Simulation summary

trirutile zinc tantalate, C_O center (site 1 of 2), 1 in 24 by HSE06 → computed maximum bandgap in the neighbourhood of the Fermi energy 2.072 eV, computed gap between the highest occupied and lowest unoccupied levels 2.072 eV, total magnetization of the cell 2 μB; vs measured: undoped ZnTa2O6 (Pbcn): band gap = 4.36 eV
K3Na2I5(010) surface (space group Immm), 10.3 Å film by HSE06 → computed energy gap 4.79 eV